Computed values

Q: What does MACE-MPA-0 (machine-learned potential) give for Zr4SeS3 in I4mm, No. 107?
A: The B0 is 90 GPa.

Q: What does DFT-PBEsol give for FeRh2Al8 in Immm, No. 71 (remark: not the ground state)?
A: The B0 is 139 GPa.